Computed values

r²SCAN run on a-InGaZnO4 (cooling rate 3 K/ps), O atom (bonded to 2 In and 2 Zn; 2.46 Å from the defect) at an O vacancy holding two H (charge 0; as two H on metals; the missing O was bonded to 2 In and 1 Zn; nearest metals In at 2.0 Å, In at 2.1 Å, Zn at 2.2 Å, Ga at 2.9 Å and Zn at 3.3 Å) (remark: not checked against measurements; a learned potential made the glass; with the core hole its sign may differ) finished: initial-state O 1s binding-energy shift (relative to its element's mean in the defect-free film) = 0.25 eV, initial-state O 1s binding-energy shift (relative to the same atom without the defect) = 0.56 eV